Q: What does r2SCAN give for monoclinic Ca2GaRhO6 (P2_1/c)?
A: The magnetization M is 0.20 Bohr magnetons per atom.

Task: estimate the r2SCAN result for V2CoIrSi2 (Pm).
Answer: magnetization M 0.00 Bohr magnetons per atom

Task: estimate the r2SCAN+U result for rhombohedral RbMn3(CO3)4 (R32).
Answer: magnetization M 0.70 Bohr magnetons per atom

Q: What does r2SCAN give for monoclinic La6C3F2 (C2/m)?
A: The magnetization M is 0.11 Bohr magnetons per atom.

Task: estimate the r2SCAN result for Sc6RuCu (I4/mmm).
Answer: magnetization M 0.00 Bohr magnetons per atom

Task: estimate the r2SCAN result for tetragonal Rh2PdPt (P4mm).
Answer: magnetization M 0.00 Bohr magnetons per atom

Task: estimate the r2SCAN result for CrFe3 (Immm).
Answer: magnetization M 1.36 Bohr magnetons per atom

Q: What does r2SCAN give for tetragonal Sr2PtN2 (I4/mmm)?
A: The magnetization M is 0.00 Bohr magnetons per atom.